Compound & Symmetry & System & Functional & Remark & Result \\
\hline
rhombohedral Al$_{2}$Au$_{3}$(0001) surface & #166 & 10.3 Å thick film & OFR2 & doubtful: it includes the strain energy of another functional's geometry & surface energy 0.95 J/m2 \\
tetragonal Ni$_{6}$CoSb & #123 & - & PBEsol+DMFT & - & computed band gap 0.00 eV \\
hexagonal NiCo$_{2}$Ru & #187 & indium on the ruthenium site (InRu), substituted fraction x = 1/9 & DFT (r2SCAN) & - & substitution energy 0.45 eV \\
tetragonal Cr$_{2}$ReO$_{6}$(100) surface & #136 & 6.7 Å thick film & PBEsol+U & doubtful: it includes the strain energy of another functional's geometry & surface energy 1.73 J/m2 \\